Computed values

Task: estimate the DFT-r2SCAN result for TlSe-type InGaTe2.
Answer: formation energy per atom -0.36 eV atom⁻¹

Q: What does rev-vdW-DF2 give for SiCl3 [R-3] (under biaxial strain of -1.6% in the (0001) plane)?
A: The mean atomic volume is 27.6 Å^3/atom.

Task: estimate the DFT (LDA) result for O [C2/m].
Answer: calculated energy gap 1.12 eV

Task: estimate the optB86b-vdW result for SnSHCl [R3m].
Answer: calculated energy gap 0.00 eV

Q: What does DFT-r2SCAN give for Cd3GeTe4 [Pm-3m]?
A: The formation energy per atom is -0.30 eV atom⁻¹.

Task: estimate the PET-OMat-S (machine-learned potential) result for ScPtCuAl [F-43m].
Answer: bulk modulus B0 132 GPa

Q: What does SOGGA11 give for Ag2Al [I4/mmm]?
A: The mean atomic volume is 17.3 Å^3/atom.

Task: estimate the PBEsol+DMFT result for LiMnAsO [Pmma].
Answer: largest local d moment surviving at long times in the paramagnet 3.316 μ_B and largest instantaneous d-electron local moment 3.529 μ_B